melilite-type Be2Pr2GeO7(100) surface, 3.8-Å-thick slab by PBEsol+U+SOC (remark: not the ground state; doubtful: differences from other cells or methods may come from unequal k-meshes, smearings or other settings) -> largest orbital moment on one atom, in size 1.289 μB
rhombohedral Ca2HgI4 (space group R-3m, rhombohedral), neutral vacancy on the Ca sublattice (VCa), 28-site supercell, all Δμ = 0 relative to the elemental phases by rVV10 -> defect formation energy 5.37 eV
cubic YZrMo4 (space group F-43m, cubic), neutral vacancy on the Mo sublattice (VMo), simulation box of 24 atoms by r²SCAN+D3(BJ)-ATM -> density of states within about 0.4 eV of the Fermi level 0.950 states/eV per atom
monoclinic Ru2BiPb3 (space group C2/m, monoclinic) by PET-MAD-S 1.6 (machine-learned potential) (remark: doubtful) -> energy of formation 0.23 eV/atom